Simulation summary

amorphous indium zinc oxide with an atomic In:Zn ratio of 1:1, Zn atom (bonded to 4 O; 3.85 Å from the defect) at an O vacancy (charge +2; the missing O was bonded to 4 In; nearest metals In at 2.6 Å, In at 2.7 Å, In at 2.7 Å, In at 2.8 Å and Zn at 3.4 Å) by HSE06 on r2SCAN geometries (remark: such values missed their lab check; a learned potential made the glass; includes a lasting rearrangement of the glass) => nuclear quadrupole coupling constant C_Q of ⁶⁷Zn 24.4 MHz
InAl3P4 in P-43m, interstitial chlorine, ordered alloy, chemical potentials referenced to the elemental phases by HSE (remark: a lower state may be missing; not checked against measurements) => energy of defect formation with the Fermi level at the gap centre 1.89 eV, favored charge state for the Fermi level at the gap center 1 e, formation energy at the VBM for charge state +1 0.69 eV, formation energy at the VBM for charge state -1 3.43 eV
TiAl3 in I4/mmm, D0₂₂, ideal shear in the (001)[110] system, relaxed (other stresses zero) by RPBE (remark: past the first instability in r2SCAN) => shear component of the Cauchy stress at an imposed shear strain of 21% 14.0 GPa, shear component of the Cauchy stress at an imposed shear strain of 22.7% 14.2 GPa, shear component of the Cauchy stress at an imposed shear strain of 24.5% 14.0 GPa, shear component of the Cauchy stress at an imposed shear strain of 28% 13.1 GPa
gallium vacancy near the heterointerface of pseudomorphic Al0.5Ga0.5N grown on GaN(0001), depth 3.6 Å in GaN, interface 1 = Ga-polar (0001) GaN meeting Al0.5Ga0.5N, 4 N nearest neighbours by HSE (remark: one site in one model; a metastable level; a broken-symmetry spin state; this method missed its lab check) => trap energy E_T − E_V for the +1/0 transition, with respect to the GaN valence band 0.70 eV, energy from the +1/0 defect transition level up to the GaN CBM 2.51 eV, trap energy E_T − E_V for the +1/0 transition, with respect to the Al0.5Ga0.5N valence band 1.12 eV, energy from the +1/0 defect transition level up to the Al0.5Ga0.5N CBM 3.03 eV